{"formula": "AlGaInSb3", "sg": "No. 44", "xc": "r2SCAN+rVV10", "pressure coefficient of the highest-frequency mode [cm-1/GPa]": 6.4, "mode Grüneisen parameter of the highest-frequency phonon": 1.04, "lowest mode Grüneisen constant from 50 cm-1 upwards": -1.1, "bulk modulus of elasticity [GPa]": 53}
{"formula": "Ba5Sn3", "sg": "No. 140", "xc": "r2SCAN + spin-orbit coupling", "remark": "The undoped crystal's own electrons and holes change the coefficient by 10 μV/K or more up to 10²⁰ per cm³ at 300 K, up to 10²⁰ at 600 K and up to 10²¹ at 900 K, and the second set's often at heavier doping and lower temperature too. Those values hang on the overlap, and on giving electrons and holes the same relaxation time. r2SCAN can close a real gap. HSE06 gives these bands no gap", "S_undoped(300 K) with DOS scattering [μV/K]": 60, "S_undoped(600 K) with DOS scattering [μV/K]": 70, "S_undoped(900 K) with DOS scattering [μV/K]": 59}